DFT results

cubic Y2O3 in Ia-3, Al on Y's site next to Al on Y's site, in its lowest form at each charge; HSE06 hybrid DFT (remark: not checked against measurements); minimum principal component of the elastic dipole tensor for q = 0 (positive = expansive) -30.9 eV; median of the three elastic dipole tensor eigenvalues for the defect with charge 0 (positive when the crystal tends to expand) -24.9 eV; largest principal value of the elastic dipole tensor in charge state 0 (positive for lattice expansion) -14.8 eV
diamond cubic elemental silicon, substitutional sulfur next to substitutional tellurium, most stable configuration of each charge state; HSE06 hybrid DFT; lowest principal elastic dipole moment at charge +1 and EF = Ev (positive sign: defect expands the lattice) 4.1 eV; elastic dipole P_mid (intermediate eigenvalue, positive for outward expansion of the crystal), charge +1, EF = VBM 4.1 eV; largest principal elastic dipole component, q = +1, Fermi level referenced to and set at the VBM (positive sign for lattice dilation) 13.4 eV
bixbyite indium sesquioxide in Ia-3, tin-for-indium substitution next to an oxygen self-interstitial, most stable configuration of each charge state; DD-r²SCAN (remark: not checked against measurements); lowest principal elastic dipole moment at charge +1 and EF = Ev (positive sign: defect expands the lattice) 3.0 eV; elastic dipole P_mid (intermediate eigenvalue, positive for outward expansion of the crystal), charge +1, EF = VBM 6.7 eV; largest principal elastic dipole component, q = +1, Fermi level referenced to and set at the VBM (positive sign for lattice dilation) 11.9 eV
4H-carborundum, sulfur-for-carbon substitution next to a carbon monovacancy, most stable configuration of each charge state; HSE06 hybrid DFT (remark: not checked against measurements); lowest principal elastic dipole moment at charge +1 and EF = Ev (positive sign: defect expands the lattice) -5.9 eV; elastic dipole P_mid (intermediate eigenvalue, positive for outward expansion of the crystal), charge +1, EF = VBM 14.8 eV; largest principal elastic dipole component, q = +1, Fermi level referenced to and set at the VBM (positive sign for lattice dilation) 22.6 eV
monoclinic gallia, iron-for-gallium substitution next to a germanium-for-gallium substitution, most stable configuration of each charge state; HSE06 hybrid DFT (remark: the supercell may bias an open shell's anisotropy; not checked against measurements); minimum principal component of the elastic dipole tensor for q = 0 (positive = expansive) 3.0 eV; median of the three elastic dipole tensor eigenvalues for the defect with charge 0 (positive when the crystal tends to expand) 4.6 eV; largest principal value of the elastic dipole tensor in charge state 0 (positive for lattice expansion) 5.3 eV
alpha-quartz silicon dioxide in P3221, boron-for-silicon substitution next to a tin-for-silicon substitution, most stable configuration of each charge state; HSE06 hybrid DFT (remark: the supercell may bias an open shell's anisotropy; not checked against measurements); minimum principal component of the elastic dipole tensor for q = 0 (positive = expansive) -5.1 eV; median of the three elastic dipole tensor eigenvalues for the defect with charge 0 (positive when the crystal tends to expand) 1.5 eV; largest principal value of the elastic dipole tensor in charge state 0 (positive for lattice expansion) 2.6 eV
B1 magnesia, gallium-for-magnesium substitution next to a nitrogen-for-oxygen substitution, most stable configuration of each charge state; HSE06 hybrid DFT (remark: the pair may not be bound; the supercell may bias an open shell's anisotropy; not checked against measurements); lowest principal elastic dipole moment at charge +2 and EF = Ev (positive sign: defect expands the lattice) 4.4 eV; elastic dipole P_mid (intermediate eigenvalue, positive for outward expansion of the crystal), charge +2, EF = VBM 6.4 eV; largest principal elastic dipole component, q = +2, Fermi level referenced to and set at the VBM (positive sign for lattice dilation) 6.4 eV
rhombohedral perovskite lanthanum aluminum oxide, antimony-for-aluminum substitution, most stable configuration of each charge state; HSE06 hybrid DFT (remark: rough, as the host's stress is far from linear; not checked against measurements); lowest principal elastic dipole moment at charge +2 and EF = Ev (positive sign: defect expands the lattice) 13.9 eV; elastic dipole P_mid (intermediate eigenvalue, positive for outward expansion of the crystal), charge +2, EF = VBM 15.1 eV; largest principal elastic dipole component, q = +2, Fermi level referenced to and set at the VBM (positive sign for lattice dilation) 15.1 eV
hexagonal gallium(III) nitride, beryllium-for-gallium substitution next to a lithium interstitial defect, most stable configuration of each charge state; r2SCAN meta-GGA (remark: not checked against measurements); minimum principal component of the elastic dipole tensor for q = 0 (positive = expansive) -5.3 eV; median of the three elastic dipole tensor eigenvalues for the defect with charge 0 (positive when the crystal tends to expand) -3.5 eV; largest principal value of the elastic dipole tensor in charge state 0 (positive for lattice expansion) -1.8 eV
cubic diamond (carbon), substitutional boron next to substitutional beryllium, most stable configuration of each charge state; HSE06 hybrid DFT (remark: the pair may not be bound); lowest principal elastic dipole moment at charge -2 and EF = Ev (positive sign: defect expands the lattice) 10.4 eV; elastic dipole P_mid (intermediate eigenvalue, positive for outward expansion of the crystal), charge -2, EF = VBM 20.6 eV; largest principal elastic dipole component, q = -2, Fermi level referenced to and set at the VBM (positive sign for lattice dilation) 20.6 eV
α-aluminium oxide in R-3c, hafnium-for-aluminum substitution next to a zinc-for-aluminum substitution, most stable configuration of each charge state; r2SCAN meta-GGA (remark: the supercell may bias an open shell's anisotropy; not checked against measurements); lowest principal elastic dipole moment at charge +1 and EF = Ev (positive sign: defect expands the lattice) 20.0 eV; elastic dipole P_mid (intermediate eigenvalue, positive for outward expansion of the crystal), charge +1, EF = VBM 23.8 eV; largest principal elastic dipole component, q = +1, Fermi level referenced to and set at the VBM (positive sign for lattice dilation) 26.5 eV
zincblende cadmium(II) telluride, tellurium divacancy, most stable configuration of each charge state; DD-r²SCAN (remark: not checked against measurements); minimum principal component of the elastic dipole tensor for q = 0 (positive = expansive) -12.9 eV; median of the three elastic dipole tensor eigenvalues for the defect with charge 0 (positive when the crystal tends to expand) -9.2 eV; largest principal value of the elastic dipole tensor in charge state 0 (positive for lattice expansion) -6.7 eV
monoclinic hafnium dioxide, titanium-for-hafnium substitution next to an yttrium-for-hafnium substitution, most stable configuration of each charge state; DD-r²SCAN (remark: not checked against measurements); lowest principal elastic dipole moment at charge -1 and EF = Ev (positive sign: defect expands the lattice) -1.6 eV; elastic dipole P_mid (intermediate eigenvalue, positive for outward expansion of the crystal), charge -1, EF = VBM 3.9 eV; largest principal elastic dipole component, q = -1, Fermi level referenced to and set at the VBM (positive sign for lattice dilation) 9.1 eV
monoclinic zirconium oxide in P21/c, gallium-for-zirconium substitution next to a tantalum-for-zirconium substitution, most stable configuration of each charge state; DD-r²SCAN (remark: the supercell may bias an open shell's anisotropy; not checked against measurements); lowest principal elastic dipole moment at charge -1 and EF = Ev (positive sign: defect expands the lattice) -18.5 eV; elastic dipole P_mid (intermediate eigenvalue, positive for outward expansion of the crystal), charge -1, EF = VBM -2.6 eV; largest principal elastic dipole component, q = -1, Fermi level referenced to and set at the VBM (positive sign for lattice dilation) -1.3 eV
zinc-blende ZnS in F-43m, S on Zn's site, in its lowest form at each charge; r2SCAN meta-GGA (remark: not checked against measurements); minimum principal component of the elastic dipole tensor for q = 0 (positive = expansive) 2.8 eV; median of the three elastic dipole tensor eigenvalues for the defect with charge 0 (positive when the crystal tends to expand) 2.8 eV; largest principal value of the elastic dipole tensor in charge state 0 (positive for lattice expansion) 7.9 eV
zincblende gallium(III) phosphide in F-43m, silicon-for-gallium substitution next to a zinc-for-gallium substitution, most stable configuration of each charge state; HSE06 hybrid DFT (remark: not checked against measurements); minimum principal component of the elastic dipole tensor for q = 0 (positive = expansive) -2.7 eV; median of the three elastic dipole tensor eigenvalues for the defect with charge 0 (positive when the crystal tends to expand) -2.5 eV; largest principal value of the elastic dipole tensor in charge state 0 (positive for lattice expansion) -2.3 eV
zinc-blende GaAs in F-43m, Si on Ga's site next to a vacancy of Ga, in its lowest form at each charge; r2SCAN meta-GGA; lowest principal elastic dipole moment at charge -1 and EF = Ev (positive sign: defect expands the lattice) -12.6 eV; elastic dipole P_mid (intermediate eigenvalue, positive for outward expansion of the crystal), charge -1, EF = VBM -6.6 eV; largest principal elastic dipole component, q = -1, Fermi level referenced to and set at the VBM (positive sign for lattice dilation) -5.2 eV
beta-Si3N4 in P63/m, Ti on Si's site next to interstitial H, in its lowest form at each charge; HSE06 hybrid DFT (remark: not checked against measurements); lowest principal elastic dipole moment at charge +1 and EF = Ev (positive sign: defect expands the lattice) 11.4 eV; elastic dipole P_mid (intermediate eigenvalue, positive for outward expansion of the crystal), charge +1, EF = VBM 14.5 eV; largest principal elastic dipole component, q = +1, Fermi level referenced to and set at the VBM (positive sign for lattice dilation) 16.3 eV
zinc-blende AlAs in F-43m, interstitial In, in the lowest form on its migration path; HSE06 hybrid DFT (remark: a rival form or path lies close; not checked against measurements); lowest principal elastic dipole moment at charge +3 and EF = Ev (positive sign: defect expands the lattice) 11.0 eV; elastic dipole P_mid (intermediate eigenvalue, positive for outward expansion of the crystal), charge +3, EF = VBM 12.5 eV; largest principal elastic dipole component, q = +3, Fermi level referenced to and set at the VBM (positive sign for lattice dilation) 12.6 eV
tetragonal rutile stannic oxide, germanium-for-tin substitution next to a tin monovacancy, in the most stable geometry along its diffusion pathway; r2SCAN meta-GGA (remark: depends on the cell's size; a rival form or path lies close; not checked against measurements); lowest principal elastic dipole moment at charge -4 and EF = Ev (positive sign: defect expands the lattice) 2.2 eV; elastic dipole P_mid (intermediate eigenvalue, positive for outward expansion of the crystal), charge -4, EF = VBM 2.2 eV; largest principal elastic dipole component, q = -4, Fermi level referenced to and set at the VBM (positive sign for lattice dilation) 3.0 eV
BN in F-43m, Be on B's site next to Mg on B's site, in its lowest form at each charge; r2SCAN meta-GGA (remark: not checked against measurements); minimum principal component of the elastic dipole tensor for q = 0 (positive = expansive) 24.5 eV; median of the three elastic dipole tensor eigenvalues for the defect with charge 0 (positive when the crystal tends to expand) 30.3 eV; largest principal value of the elastic dipole tensor in charge state 0 (positive for lattice expansion) 35.5 eV
zincblende zinc(II) selenide in F-43m, selenium self-interstitial, most stable configuration of each charge state; r2SCAN meta-GGA (remark: not checked against measurements); lowest principal elastic dipole moment at charge +1 and EF = Ev (positive sign: defect expands the lattice) 10.5 eV; elastic dipole P_mid (intermediate eigenvalue, positive for outward expansion of the crystal), charge +1, EF = VBM 14.2 eV; largest principal elastic dipole component, q = +1, Fermi level referenced to and set at the VBM (positive sign for lattice dilation) 15.8 eV
ordered Hf0.5Zr0.5O2 in Pc, yttrium-for-zirconium substitution next to an oxygen monovacancy, ordered alloy, lowest-energy configuration for each charge state; DD-r²SCAN (remark: the supercell may bias an open shell's anisotropy; not checked against measurements); minimum principal component of the elastic dipole tensor for q = 0 (positive = expansive) 3.6 eV; median of the three elastic dipole tensor eigenvalues for the defect with charge 0 (positive when the crystal tends to expand) 4.8 eV; largest principal value of the elastic dipole tensor in charge state 0 (positive for lattice expansion) 7.4 eV
zincblende indium(III) phosphide in F-43m, carbon-for-phosphorus substitution next to a phosphorus monovacancy, most stable configuration of each charge state; DD-r²SCAN; lowest principal elastic dipole moment at charge +2 and EF = Ev (positive sign: defect expands the lattice) 0.2 eV; elastic dipole P_mid (intermediate eigenvalue, positive for outward expansion of the crystal), charge +2, EF = VBM 0.3 eV; largest principal elastic dipole component, q = +2, Fermi level referenced to and set at the VBM (positive sign for lattice dilation) 2.9 eV